When rhombohedral NiF3 (R-3c) is calculated with LDA, the maximum site-projected spin moment is 0.751 μ_B.
We ran TASK on AgCuF$_{6}$ (R-3) ((11-20) in-plane biaxial strain of +1.2%) and found that its maximum site-projected spin moment is 0.917 μ_B.